First-principles data

| compound | system | functional | remark | Fermi energy measured from the top of the valence band [eV] | optical effective mass of electrons m*$_{opt}$ [m_e] | unscreened plasma energy ħω_p [eV] |
|---|---|---|---|---|---|---|
| 3C-SiC (space group F-43m) with 0.926% of the C atoms replaced by As (4.5×10²⁰ cm⁻³) | neutral dopants in a periodic supercell, undoped r2SCAN lattice parameters, without SOC | TASK on r²SCAN geometries | the same calculation in HSE06 missed its lab check | 2.227 | 0.307 | 1.42 |